{"formula": "Cmcm ZrSi2(010) on Cmcm ScGe(001), fit 3", "xc": "r2SCAN+rVV10", "separation work [J/m²]": 2.45, "shortest interatomic distance across the interface [Å]": 2.68, "work function of ZrSi2 minus that of ScGe [eV]": 0.534}
{"formula": "MgGeP2(110)/InGaO3(10-12) stack", "xc": "r2SCAN+rVV10", "separation work [J/m²]": 1.55, "shortest interatomic distance across the interface [Å]": 1.58, "interfacial dipole shift [eV]": -0.616}
{"formula": "Ba3Nb2O8(0001)/InSe(0001) (P-6m2) stack", "xc": "r2SCAN+rVV10", "separation work [J/m²]": 0.216, "shortest interatomic distance across the interface [Å]": 3.49, "interfacial dipole shift [eV]": -0.405}
{"formula": "RbO(001)/cubic HfO2(110) stack", "xc": "r2SCAN+rVV10", "separation work [J/m²]": 0.231, "shortest interatomic distance across the interface [Å]": 3.01, "interfacial dipole shift [eV]": -0.433}
{"formula": "Ta2O5(110)/MgGeAs2(101) stack", "xc": "r2SCAN+rVV10", "separation work [J/m²]": 1.28, "shortest interatomic distance across the interface [Å]": 1.97, "interfacial dipole shift [eV]": -0.729}
{"formula": "In(101)/V2AlC(0001) stack", "xc": "r2SCAN+rVV10", "separation work [J/m²]": 2.98, "shortest interatomic distance across the interface [Å]": 2.67, "work function of In minus that of V2AlC [eV]": -0.926}
{"formula": "Ni3Se2(10-11)/AgLaOS(102) stack", "xc": "r2SCAN+rVV10", "remark": "this method failed a lab check: work of separation", "separation work [J/m²]": 1.12}
{"formula": "Pnma Ca3SiO(110) on P63/mmc MoSe2(0001)", "xc": "r2SCAN+rVV10", "separation work [J/m²]": 0.689, "shortest interatomic distance across the interface [Å]": 2.56, "interfacial dipole shift [eV]": -1.71}